Formula & Symmetry & Theory & Bulk modulus [GPa] & expt. \\
\hline
Pd3SrO6 & Cmmm & r²SCAN & 178 & - \\
Ru2Be2Ga & I4/mmm & r²SCAN & 207 & - \\
Sr2Pd3In & R-3m & r²SCAN & 75 & - \\
calcium nitride fluoride (Ca2NF) & R-3m & r²SCAN & 75 & - \\
beta-magnesium molybdate & - & r²SCAN & 94 & - \\
Tl2GeSe3 & P-1 & r²SCAN & 16 & - \\
Y3As2Te & P-3m1 & r²SCAN+rVV10 & 78 & - \\
strontium tungsten oxide (SrWO4) & P4/nbm & r²SCAN+rVV10 & 77 & SrWO4 (I41/a): bulk modulus = 64 GPa \\